Compound	System	Theory	Remark	¹⁷O NMR quadrupolar coupling parameter C_Q [MHz]
amorphous InGaZnO<sub>4</sub> generated with a cooling rate of 270 K/ps	O atom (bonded to 1 In and 2 Zn at 1.87 to 2.05 Å), undefected host, quenched structure no. 6	r²SCAN with semicore states	such values missed their lab check; a learned potential made the glass	3.84